Calculations on ε-TiH2 (I4/mmm) (r2SCAN structure) with r2SCAN meta-GGA yield an average Fermi velocity of 3.32 ×10⁵ m/s.